Simulation summary

Os$_7$Zr$_4$Ge$_6$(111) (space group Im$\bar{3}$m, No. 229) by RPBE -> RPBE molecular adsorption energy of N$_2$ -0.84 eV